Computed values

compound & system & theory & maximum bond angle θ(Br-V-N) [deg] \\
\hline
gaseous V(NtBu)Br3⁺ & doublet, cation of: tribromo(tert-butylimido)vanadium & ωB97X-D3(BJ) & 106 \\